Computed values

ordered Zr0.75Ti0.25O2 (I-42m) / r2SCAN / elongation of the equilibrium crystal shape 1 / equilibrium crystal shape (ECS) flatness 1.14 / Wulff area fraction of the main facet family 48 % / area-averaged γ of the equilibrium crystal shape (ECS) 1.39 J/m² / E_f of a 5 nm nanoparticle -3.494 eV atom⁻¹ / ECS sphericity 0.94
Hg2Hf2Zr2N3(0001) slab (P-3m1), slab: large / BEEF-vdW, on RPBE's structures / O adsorption energy (BEEF-vdW) 1.74 eV
NaCu3S2 (I-42d) / r2SCAN / average volume per atom 17.1 Å3/atom
Hf2Ta13Hg3 (Cmm2) / r2SCAN / calculated density 16.13 g cm⁻³ / E_hull (compound itself excluded from the hull) 57 meV per atom / E_coh 6.51 eV atom⁻¹ / N(E_F) 0.85 per eV per atom
LiNiSn (F-43m) / r2SCAN / net magnetic moment μ 0.00 μ_B/atom
Mn8CoNiPt6 (Fmm2) / r2SCAN / calculated density 12.75 g cm⁻³ / E_hull (compound itself excluded from the hull) 47 meV per atom / E_coh 4.92 eV atom⁻¹ / N(E_F) 0.29 per eV per atom
MnAl4 (Im-3m) / r2SCAN / calculated density 3.03 g cm⁻³ / E_hull (compound itself excluded from the hull) 174 meV per atom / E_coh 3.53 eV atom⁻¹ / N(E_F) 0.28 per eV per atom [experimental value: MnAl4 (phase not stated): density = 3.624 g/cm³ (X-ray)]
Ti9Si5Te2 (P21/c) / PBEsol / net magnetic moment μ 0.00 μ_B/atom